{"compound": "MnLi₂Br₂Cl₂", "space_group": "Cmmm", "system": "1/1 superlattice", "method": "r²SCAN", "isotropic shear modulus μ (Hill approximation) [GPa]": 14.78, "Young's modulus E in the Hill approximation [GPa]": 36.77, "highest Γ-point phonon frequency of the simulation cell [cm^-1]": 321.3, "largest local spin magnetic moment μ_spin [μ_B]": 4.580, "orbital magnetic moment of the most magnetic element [μ_B]": -0.001, "ν_H": 0.244}
{"compound": "HfCrCN", "space_group": "Pmma", "system": "2/2 superlattice", "method": "GGA-PBEsol", "isotropic shear modulus μ (Hill approximation) [GPa]": 162.2, "Young's modulus E in the Hill approximation [GPa]": 398.6, "ν_H": 0.229, "longitudinal sound velocity v_l (polycrystalline) [km/s]": 6.700, "polycrystalline shear wave velocity [km/s]": 3.974, "Debye temperature Θ_D from the average sound velocity [K]": 601.0}
{"compound": "BiHfSb", "space_group": "Pma2", "system": "2/2 superlattice", "method": "r²SCAN", "isotropic shear modulus μ (Hill approximation) [GPa]": 34.94, "Young's modulus E in the Hill approximation [GPa]": 92.19, "ν_H": 0.320, "longitudinal sound velocity v_l (polycrystalline) [km/s]": 3.464, "polycrystalline shear wave velocity [km/s]": 1.784, "Debye temperature Θ_D from the average sound velocity [K]": 201.6}
{"compound": "MgZnO2", "space_group": "P3m1", "system": "2 + 2 superlattice", "method": "r²SCAN", "isotropic shear modulus μ (Hill approximation) [GPa]": 46.44, "Young's modulus E in the Hill approximation [GPa]": 125.2, "ν_H": 0.347, "longitudinal sound velocity v_l (polycrystalline) [km/s]": 6.815, "polycrystalline shear wave velocity [km/s]": 3.295, "Debye temperature Θ_D from the average sound velocity [K]": 484.2}
{"compound": "Ru₃WTa₄", "space_group": "P4/mmm", "method": "PET-MAD-S 1.6 (machine-learned potential)", "isotropic shear modulus μ (Hill approximation) [GPa]": 77.29, "Young's modulus E in the Hill approximation [GPa]": 205.4, "c11 [GPa]": 281.2, "c12 [GPa]": 172.3, "c13 [GPa]": 147.9, "c33 [GPa]": 297.2}
{"compound": "VNbC₂", "space_group": "Pmmn", "system": "2/2 superlattice", "method": "SevenNet-l3i5 (machine-learned potential)", "isotropic shear modulus μ (Hill approximation) [GPa]": 138.8, "Young's modulus E in the Hill approximation [GPa]": 360.9, "ν_H": 0.300, "longitudinal sound velocity v_l (polycrystalline) [km/s]": 8.486, "polycrystalline shear wave velocity [km/s]": 4.536, "Debye temperature Θ_D from the average sound velocity [K]": 692.6}
{"compound": "GaAgLiBa", "space_group": "P2/m", "system": "1/1 superlattice", "method": "SevenNet-l3i5 (machine-learned potential)", "isotropic shear modulus μ (Hill approximation) [GPa]": 11.65, "Young's modulus E in the Hill approximation [GPa]": 31.40, "ν_H": 0.348, "longitudinal sound velocity v_l (polycrystalline) [km/s]": 3.164, "polycrystalline shear wave velocity [km/s]": 1.528, "Debye temperature Θ_D from the average sound velocity [K]": 170.9}
{"compound": "Ni₄PdFe", "space_group": "P3̄m1", "system": "1/1 superlattice", "method": "MACE-MPA-0 (machine-learned potential)", "isotropic shear modulus μ (Hill approximation) [GPa]": 78.74, "Young's modulus E in the Hill approximation [GPa]": 207.9, "c11 [GPa]": 316.7, "c12 [GPa]": 141.7, "c13 [GPa]": 114.6, "c33 [GPa]": 358.8}
{"compound": "Pt₂CrV", "space_group": "P4/mmm", "system": "1/1 superlattice", "method": "MACE-MPA-0 (machine-learned potential)", "isotropic shear modulus μ (Hill approximation) [GPa]": 117.5, "Young's modulus E in the Hill approximation [GPa]": 292.4, "c11 [GPa]": 349.5, "c12 [GPa]": 75.60, "c13 [GPa]": 128.8, "c33 [GPa]": 355.3}
{"compound": "ordered Ag₂In₀.₅Ga₀.₅", "space_group": "C2/m", "system": "2/2 superlattice", "method": "MACE-MPA-0 (machine-learned potential)", "isotropic shear modulus μ (Hill approximation) [GPa]": 16.12, "Young's modulus E in the Hill approximation [GPa]": 44.64, "ν_H": 0.385, "longitudinal sound velocity v_l (polycrystalline) [km/s]": 3.069, "polycrystalline shear wave velocity [km/s]": 1.329, "Debye temperature Θ_D from the average sound velocity [K]": 168.4}
{"compound": "Ni₃PtCo₂", "space_group": "Amm2", "method": "SevenNet-0 (machine-learned potential)", "isotropic shear modulus μ (Hill approximation) [GPa]": 73.25, "Young's modulus E in the Hill approximation [GPa]": 199.0, "ν_H": 0.358, "longitudinal sound velocity v_l (polycrystalline) [km/s]": 5.368, "polycrystalline shear wave velocity [km/s]": 2.522, "Debye temperature Θ_D from the average sound velocity [K]": 371.7}
{"compound": "Ni₄Co₄N", "space_group": "Pmm2", "system": "2/2 superlattice", "method": "SevenNet-l3i5 (machine-learned potential)", "isotropic shear modulus μ (Hill approximation) [GPa]": 73.82, "Young's modulus E in the Hill approximation [GPa]": 202.2, "ν_H": 0.369, "longitudinal sound velocity v_l (polycrystalline) [km/s]": 6.433, "polycrystalline shear wave velocity [km/s]": 2.929, "Debye temperature Θ_D from the average sound velocity [K]": 450.5}
{"compound": "WVC₂", "space_group": "Imm2", "method": "PET-OMat-S (machine-learned potential)", "isotropic shear modulus μ (Hill approximation) [GPa]": 204.9, "Young's modulus E in the Hill approximation [GPa]": 509.4, "ν_H": 0.243, "longitudinal sound velocity v_l (polycrystalline) [km/s]": 7.455, "polycrystalline shear wave velocity [km/s]": 4.342, "Debye temperature Θ_D from the average sound velocity [K]": 668.1}
{"compound": "Cu₂NaKSe₂", "space_group": "P3̄m1", "method": "PET-OMAD-S (machine-learned potential)", "isotropic shear modulus μ (Hill approximation) [GPa]": 23.35, "Young's modulus E in the Hill approximation [GPa]": 58.87, "c11 [GPa]": 113.9, "c12 [GPa]": 45.92, "c13 [GPa]": 17.76, "c33 [GPa]": 40.01}
{"compound": "CrB-type nickel monoboride", "method": "PET-OMat-S (machine-learned potential)", "isotropic shear modulus μ (Hill approximation) [GPa]": 105.5, "Young's modulus E in the Hill approximation [GPa]": 278.5, "ν_H": 0.320, "longitudinal sound velocity v_l (polycrystalline) [km/s]": 7.447, "polycrystalline shear wave velocity [km/s]": 3.830, "Debye temperature Θ_D from the average sound velocity [K]": 637.8}
{"compound": "Au₄K₂AsP", "space_group": "Pc", "system": "2/2 superlattice", "method": "PET-OMat-S (machine-learned potential)", "remark": "doubtful: it relaxed to a cell whose proportions differ from the given one's by over 8%", "isotropic shear modulus μ (Hill approximation) [GPa]": 4.81, "Young's modulus E in the Hill approximation [GPa]": 13.54, "ν_H": 0.407, "longitudinal sound velocity v_l (polycrystalline) [km/s]": 2.244, "polycrystalline shear wave velocity [km/s]": 0.890, "Debye temperature Θ_D from the average sound velocity [K]": 93.42}
{"compound": "Co₂TiAsP", "space_group": "P3m1", "system": "1/1 superlattice", "method": "SevenNet-l3i5 (machine-learned potential)", "isotropic shear modulus μ (Hill approximation) [GPa]": 39.79, "Young's modulus E in the Hill approximation [GPa]": 110.0, "highest Γ-point phonon frequency of the simulation cell [cm^-1]": 387.5, "ν_H": 0.383, "longitudinal sound velocity v_l (polycrystalline) [km/s]": 5.695, "polycrystalline shear wave velocity [km/s]": 2.481}
{"compound": "In₂AuCuPd₆", "space_group": "P1̄", "system": "2/2 superlattice", "method": "MACE-MPA-0 (machine-learned potential)", "isotropic shear modulus μ (Hill approximation) [GPa]": 40.28, "Young's modulus E in the Hill approximation [GPa]": 109.6, "ν_H": 0.361, "longitudinal sound velocity v_l (polycrystalline) [km/s]": 4.008, "polycrystalline shear wave velocity [km/s]": 1.870, "Debye temperature Θ_D from the average sound velocity [K]": 247.4}
{"compound": "Nb₂PB", "space_group": "P6₃/mmc", "method": "PET-OMat-S (machine-learned potential)", "isotropic shear modulus μ (Hill approximation) [GPa]": 137.4, "Young's modulus E in the Hill approximation [GPa]": 333.6, "c11 [GPa]": 325.0, "c12 [GPa]": 105.1, "c13 [GPa]": 126.0, "c33 [GPa]": 393.9}
{"compound": "Ni₂TiSiGe", "space_group": "I4mm", "system": "1/1 superlattice", "method": "MACE-MPA-0 (machine-learned potential)", "isotropic shear modulus μ (Hill approximation) [GPa]": 73.78, "Young's modulus E in the Hill approximation [GPa]": 193.5, "highest Γ-point phonon frequency of the simulation cell [cm^-1]": 425.1, "ν_H": 0.311, "longitudinal sound velocity v_l (polycrystalline) [km/s]": 6.439, "polycrystalline shear wave velocity [km/s]": 3.370}
{"compound": "HfCrC₂", "space_group": "I4₁/amd", "method": "GGA-PBEsol", "isotropic shear modulus μ (Hill approximation) [GPa]": 134.4, "Young's modulus E in the Hill approximation [GPa]": 338.7, "c11 [GPa]": 446.0, "c12 [GPa]": 126.2, "c13 [GPa]": 119.2, "c33 [GPa]": 500.3}
{"compound": "SmLiTeSe", "space_group": "R3m", "system": "1/1 superlattice", "method": "PET-OMat-S (machine-learned potential)", "isotropic shear modulus μ (Hill approximation) [GPa]": 16.52, "Young's modulus E in the Hill approximation [GPa]": 42.81, "highest Γ-point phonon frequency of the simulation cell [cm^-1]": 215.3, "ν_H": 0.296, "longitudinal sound velocity v_l (polycrystalline) [km/s]": 3.194, "polycrystalline shear wave velocity [km/s]": 1.720}
{"compound": "CoFe₃", "space_group": "Pmmn", "method": "PET-OMat-S (machine-learned potential)", "isotropic shear modulus μ (Hill approximation) [GPa]": 104.6, "Young's modulus E in the Hill approximation [GPa]": 258.6, "highest Γ-point phonon frequency of the simulation cell [cm^-1]": 285.1, "ν_H": 0.236, "longitudinal sound velocity v_l (polycrystalline) [km/s]": 5.833, "polycrystalline shear wave velocity [km/s]": 3.427}
{"compound": "SrAlBi2", "space_group": "P4/mmm", "method": "PET-MAD-S 1.6 (machine-learned potential)", "isotropic shear modulus μ (Hill approximation) [GPa]": 15.62, "Young's modulus E in the Hill approximation [GPa]": 41.52, "c11 [GPa]": 54.45, "c12 [GPa]": 40.84, "c13 [GPa]": 28.57, "c33 [GPa]": 59.76}
{"compound": "Cu2AlInBr8", "space_group": "C2", "system": "1 + 1 superlattice", "method": "PET-OMAD-S (machine-learned potential)", "isotropic shear modulus μ (Hill approximation) [GPa]": 5.64, "Young's modulus E in the Hill approximation [GPa]": 13.48, "ν_H": 0.195, "longitudinal sound velocity v_l (polycrystalline) [km/s]": 1.880, "polycrystalline shear wave velocity [km/s]": 1.157, "Debye temperature Θ_D from the average sound velocity [K]": 122.6}
{"compound": "Al₂Co₂Ir₂FeHf", "space_group": "P4̄m2", "method": "MACE-MPA-0 (machine-learned potential)", "isotropic shear modulus μ (Hill approximation) [GPa]": 72.12, "Young's modulus E in the Hill approximation [GPa]": 194.1, "c11 [GPa]": 330.5, "c12 [GPa]": 106.0, "c13 [GPa]": 193.7, "c33 [GPa]": 235.7}
{"compound": "MgCu2SnSe4", "space_group": "P-42m", "method": "MACE-MPA-0 (machine-learned potential)", "isotropic shear modulus μ (Hill approximation) [GPa]": 18.27, "Young's modulus E in the Hill approximation [GPa]": 48.99, "c11 [GPa]": 64.03, "c12 [GPa]": 44.65, "c13 [GPa]": 43.27, "c33 [GPa]": 70.55}
{"compound": "HgCuZn₆Mn₂Zr₂", "space_group": "R3m", "system": "1/1 superlattice", "method": "SevenNet-l3i5 (machine-learned potential)", "isotropic shear modulus μ (Hill approximation) [GPa]": 36.09, "Young's modulus E in the Hill approximation [GPa]": 95.63, "c11 [GPa]": 142.0, "c12 [GPa]": 69.50, "c13 [GPa]": 62.94, "c33 [GPa]": 144.7}
{"compound": "Cs2LaScCd2S6", "space_group": "Amm2", "system": "2 + 2 superlattice", "method": "PET-OMat-S (machine-learned potential)", "isotropic shear modulus μ (Hill approximation) [GPa]": 13.65, "Young's modulus E in the Hill approximation [GPa]": 34.40, "ν_H": 0.260, "longitudinal sound velocity v_l (polycrystalline) [km/s]": 3.236, "polycrystalline shear wave velocity [km/s]": 1.843, "Debye temperature Θ_D from the average sound velocity [K]": 196.6}
{"compound": "PtCoMoFe", "space_group": "P4/mmm", "system": "2/2 superlattice", "method": "PET-OMat-S (machine-learned potential)", "isotropic shear modulus μ (Hill approximation) [GPa]": 87.13, "Young's modulus E in the Hill approximation [GPa]": 227.6, "ν_H": 0.306, "longitudinal sound velocity v_l (polycrystalline) [km/s]": 4.992, "polycrystalline shear wave velocity [km/s]": 2.638, "Debye temperature Θ_D from the average sound velocity [K]": 369.1}
{"compound": "W₆MoNb", "space_group": "Pmmn", "system": "2/2 superlattice", "method": "PET-OMat-S (machine-learned potential)", "isotropic shear modulus μ (Hill approximation) [GPa]": 119.6, "Young's modulus E in the Hill approximation [GPa]": 313.1, "ν_H": 0.309, "longitudinal sound velocity v_l (polycrystalline) [km/s]": 5.132, "polycrystalline shear wave velocity [km/s]": 2.700, "Debye temperature Θ_D from the average sound velocity [K]": 354.2}
{"compound": "AgYMg₂", "space_group": "F4̄3m", "method": "PET-OMAD-S (machine-learned potential)", "isotropic shear modulus μ (Hill approximation) [GPa]": 21.64, "Young's modulus E in the Hill approximation [GPa]": 57.01, "c11 [GPa]": 66.80, "c12 [GPa]": 44.52, "c44 [GPa]": 33.69, "ν_H": 0.317}